We ran hybrid DFT (HSE06) on Ag1 F4 Y1 [P4/mmm, tetragonal] and found that its strong-absorption edge at α = 10 × 10⁴ cm⁻¹ is 7.706 eV, its reflectivity R(λ = 589 nm) is 4.098 %, its refractive index at 589 nm is 1.508, its optical constant k at λ = 589 nm is 0.000, its refractive index at 193 nm is 1.651 and its optical constant k at λ = 193 nm is 0.024.
When LiRbHgTe [F-43m] is calculated with DFT (r2SCAN), the strong-absorption edge at α = 10 × 10⁴ cm⁻¹ is 2.370 eV, the reflectivity R(λ = 589 nm) is 31.12 %, the refractive index at 589 nm is 3.519, the optical constant k at λ = 589 nm is 0.125, the refractive index at 193 nm is 1.619 and the optical constant k at λ = 193 nm is 1.424.